We ran HSE06 on r2SCAN geometries on an O atom (bonded to 2 In and 1 Ga; 3.79 Å from the defect) at an O vacancy holding two H (charge +2; as one H on metal and a hydroxyl; the missing O was bonded to 3 In; nearest metals In at 2.0 Å, In at 2.1 Å, In at 2.3 Å, Zn at 3.1 Å and In at 3.2 Å) in amorphous InGaZnO4 (remark: such values missed their lab check; a learned potential made the glass) and found that its nuclear quadrupole coupling constant C_Q of ¹⁷O is 6.13 MHz.